Simulation summary

Calculations on Fe5Ta4Sc(101) in P4/mmm (8.9 Å thick layer) with HISS yield a density of states within about 0.2 eV of the Fermi energy of 0.374 states/eV per atom, a spin polarization ratio near the Fermi energy of 22.55 % and a highest spin magnetic moment among all atomic sites of 2.990 μ_B.
Calculations on Ga3ZnCo4(11-20) in R-3m (8.0 Å thick layer) with r²SCAN (remark: doubtful: the cells may be in different spin or electronic states, so their differences needn't come from the stated change) yield a density of states within about 0.2 eV of the Fermi energy of 0.753 states/eV per atom.
With PBEsol+SOC, we obtain for a (001)-oriented film of AlNi2Pt6 (with a thickness of about 8 Å, orientation given in the ordered crystal's own axes) a density of states within about 0.2 eV of the Fermi energy of 1.306 states/eV per atom and a highest spin magnetic moment among all atomic sites of 0.001 μ_B.
Calculations on PdFeNb2 in P4/mmm with TM yield a density of states within about 0.2 eV of the Fermi energy of 0.850 states/eV per atom and a mean Fermi velocity ⟨vF⟩ of 3.518 10⁵ m/s.
With HISS, we obtain for the (10-10) surface of GdAuSn in P63mc (4.0 Å film) a density of states within about 0.2 eV of the Fermi energy of 0.468 states/eV per atom, a spin polarization ratio near the Fermi energy of 2.25 % and a highest spin magnetic moment among all atomic sites of 7.256 μ_B.
With GGA-PBEsol, we obtain for In2NbHf5(100) in I4/mmm (4.3 Å thick layer) a density of states within about 0.2 eV of the Fermi energy of 1.100 states/eV per atom.
Calculations on BiYBa(100) in I4/mmm (4.9 Å thick layer) with r²SCAN yield a density of states within about 0.2 eV of the Fermi energy of 1.470 states/eV per atom.
Calculations on MnTa2 in I4/mmm with HSE yield a density of states within about 0.2 eV of the Fermi energy of 0.275 states/eV per atom and a mean Fermi velocity ⟨vF⟩ of 7.789 10⁵ m/s.
Calculations on the (010) surface of Ti5VRh6 in Immm (10.3 Å film) with r²SCAN yield a density of states within about 0.2 eV of the Fermi energy of 0.500 states/eV per atom, a spin polarization ratio near the Fermi energy of -5.02 % and a highest spin magnetic moment among all atomic sites of 2.585 μ_B.
With LDA, we obtain for Pt2Mo(001) in Immm (16.5 Å thick layer) a density of states within about 0.2 eV of the Fermi energy of 0.764 states/eV per atom.
Calculations on the (001) surface of ScTaGa in P4/nmm (14.9 Å film) with GGA-PBEsol (remark: doubtful) yield a density of states within about 0.2 eV of the Fermi energy of 0.589 states/eV per atom.
With vdW-DF3-opt1, we obtain for Ag3Pt(100) in I4/mmm (8.1 Å thick layer) a density of states within about 0.2 eV of the Fermi energy of 0.308 states/eV per atom.
With HSE, we obtain for AgPd2Sc4(0001) in R-3m (22.2 Å thick layer) a density of states within about 0.2 eV of the Fermi energy of 0.676 states/eV per atom.
Calculations on PdFeYSi2 in I-4m2 with LDA yield a density of states within about 0.2 eV of the Fermi energy of 0.606 states/eV per atom.
With N12, we obtain for InNiPdY(110) in F-43m (7.0 Å thick layer) a density of states within about 0.2 eV of the Fermi energy of 0.704 states/eV per atom.
Calculations on Ga2Ti2Mg(100) in P4/mbm (6.9 Å thick layer) with r2SCAN-L yield a density of states within about 0.2 eV of the Fermi energy of 0.924 states/eV per atom.
Calculations on Cu3Ir2(10-11) in R-3m (9.2 Å thick layer) with HSE yield a density of states within about 0.2 eV of the Fermi energy of 0.529 states/eV per atom.
With BEEF-vdW, we obtain for a (100) film of PdAuSn6Sb2 (about 12 Å thick (on the ordered crystal's own axes), with Pb for the outermost Sn) a density of states within about 0.2 eV of the Fermi energy of 0.392 states/eV per atom.
With rMS-RPBEl, we obtain for ordered ScAs0.5Sb0.5(110) in P4/mmm (16.9 Å thick layer) a density of states within about 0.2 eV of the Fermi energy of 0.100 states/eV per atom.
With r²SCAN, we obtain for Mo2V(001) in C2/m (8.7 Å thick layer) a density of states within about 0.2 eV of the Fermi energy of 0.722 states/eV per atom.
Calculations on the (100) surface of Ir8Ni in I4/mmm (8.1 Å film) with LDA (VWN) yield a density of states within about 0.2 eV of the Fermi energy of 1.305 states/eV per atom.
Calculations on CoMo2B2 in Immm with MS-PBEl yield a density of states within about 0.2 eV of the Fermi energy of 0.530 states/eV per atom.
With r2SCAN+SOC, we obtain for Cu5IrZr6(010) in Cmmm (13.6 Å thick layer) a density of states within about 0.2 eV of the Fermi energy of 0.943 states/eV per atom.
Calculations on a 2D sheet of ordered WSe0.5Te1.5 in Pm (4-layer slab) with LDA yield a density of states within about 0.2 eV of the Fermi energy of 0.213 states/eV per atom.